Simulation summary

crystal	space group	theory	result
tetragonal NiPdGe	P4/nmm, tetragonal	DFT (LDA)	mean density of states in a window of roughly ±0.4 eV centred on E_F 0.225 states/eV per atom
monoclinic Zn2Ca3Si4	C2/m, monoclinic	PET-OMat-S (machine-learned potential)	minimum optical phonon frequency ω_min at the Γ point (imaginary modes negative) 77.78 cm-1